Compound; Symmetry; System; Theory; Remark; Result
LaRh0.5Sc0.5O3; Pnma; random alloy; hybrid DFT (HSE06); -; calculated band gap including spin-orbit coupling 2.88 eV
MgZnTe2; I-42d; Zn vacancy; r²SCAN+rVV10 with HSE06 band edges; further charges may be stable; "ZPL (e⁻ capture at q = -1) 1.65 eV; Franck–Condon relaxation energy on electron trapping by the -1 charge state 0.38 eV; ⟨ħω⟩ (e⁻ capture, initial q = -1) 20 meV; lower bound on the HR factor for electron capture at charge -1 18.5; classical activation energy for non-radiative electron capture by a centre of charge -1 1.06 eV; PL peak position for radiative electron capture by the -1 charge state 1.27 eV"
zircon-type scandium orthophosphate; I4_1/amd; chlorine-on-oxygen substitution (Cl_O); hybrid DFT (HSE06); -; "ε(−1/+1) − E_v 4.47 eV; E_c − ε(−1/+1) 2.23 eV"
orthorhombic perovskite yttrium scandate; -; missing yttrium atom (V_Y); r²SCAN with HSE06 band edges; -; "ZPL (e⁻ capture at q = -2) 4.74 eV; Franck–Condon relaxation energy on electron trapping by the -2 charge state 1.13 eV; ⟨ħω⟩ (e⁻ capture, initial q = -2) 56 meV; lower bound on the HR factor for electron capture at charge -2 20.1; classical activation energy for non-radiative electron capture by a centre of charge -2 2.88 eV; PL peak position for radiative electron capture by the -2 charge state 3.61 eV"
LaInGeS4; P21; interstitial H; r²SCAN+rVV10 with HSE06 band edges; -; "ε(−1/+1) − E_v 1.28 eV; E_c − ε(−1/+1) 0.89 eV"
barium cadmium tantalate; P-3m1; cadmium on the barium site (Cd_Ba), site 1a at 0 0 0, in the growth that favours it most; r²SCAN with HSE06 band edges; -; formation energy ΔE_f with the Fermi level at the center of the bandgap 0.99 eV
iron(III) chloride; R-3; -; hybrid DFT (HSE06); -; calculated single-layer band gap 2.86 eV
black P; Cmce; Se on P's site, in the growth that favours it most; r²SCAN+rVV10 with HSE06 band edges; -; "defect formation energy ΔH_D,q (q = +1, E_F = E_V) 1.24 eV; defect formation energy ΔH_D,q (q = 0, E_F = E_V) 1.36 eV; defect formation energy ΔH_D,q (q = -1, E_F = E_V) 1.85 eV"
Na3Th(PO4)(P2O7); P-1; (001) surface, ending in half a plane of O over Na, from the bulk band edges; DFT (r2SCAN); -; valence band maximum below the vacuum level 7.45 eV
Cd2Sn2AsP3; C2; indium-on-cadmium substitution (In_Cd); hybrid DFT (HSE06); -; "ε(0/+1) − E_v 0.97 eV; E_c − ε(0/+1) 0.00 eV"
PdN2Se; Cmcm; (010) surface, ending in Se over 2 Pd; r²SCAN+rVV10; -; E_vac − E_F 5.37 eV
PbZr3O8; I-42m; (112) surface, ending in 2 O over 2 O and PbZr3, from the bulk band edges; DFT (r2SCAN); -; valence band maximum below the vacuum level 7.35 eV
CuAl3As2Se2; P-4m2; Al on Cu's site; r²SCAN with HSE06 band edges; further charges may be stable; "ε(0/+2) − E_v 1.52 eV; E_c − ε(0/+2) 0.51 eV"
BaAgSF; P4/nmm; (102) surface, ending in AgF over BaS; DFT (r2SCAN); -; calculated band gap energy at the crystal face 1.57 eV
BaAgSb; P6_3/mmc; (0001) slab, outermost layer a half-occupied layer of Ba, subsurface AgSb, from the bulk band edges; hybrid DFT (HSE06); The ionisation energy lies outside the usual range, so it may be wrong; E_vac − E_CBM 0.56 eV
Li2In2SiSe6; Cc; indium on the silicon site (In_Si), in the growth that favours it most; r²SCAN+rVV10 with HSE06 band edges; -; formation energy ΔE_f with the Fermi level at the center of the bandgap 1.24 eV